DFT results

a-SiO2 terminated by OH at an areal density of 4.1 nm⁻², band of the symmetric Si-O stretch of O bonded to C and Si (mixed with the skeletal bend at Si bonded to C and three O; one mode per cell) at the reacting site after the step O-H* + SiPh(OMe)3 → O-SiPh(OMe)2* + MeOH, 1.5 nm² surface cell
functional: PBEsol
remark: not checked against measurements; one small patch, and a learned potential made the glass; the product may have lower forms
infrared intensity per cell for polarization perpendicular to the surface: 0.0 km/mol

2×1-reconstructed (100) face of silicon with one hydrogen atom chemisorbed on every dimer atom, band of the rock of CH3 bonded to Si (mixed with the antisymmetric Si-C stretch of CH3 bonded to Si; the 3rd highest in wavenumber of 3 such; 3 modes per cell) at the reacting site after the step Si-H* + SiMe3Cl → Si-SiMe3* + HCl, 1.2 nm² surface cell
functional: rev-vdW-DF2
remark: not checked against measurements; the product may have lower forms
infrared intensity per cell for polarization perpendicular to the surface: 0.1 km/mol

amorphous Si3N4 with 4.3 F and 4.3 NH per nm², band of the N-H stretch of NH bonded to two Si (3 modes per cell), 1.2 nm² surface cell
functional: rev-vdW-DF2
remark: not checked against measurements; one small patch, and a learned potential made the glass
infrared intensity per cell for polarization perpendicular to the surface: 45 km/mol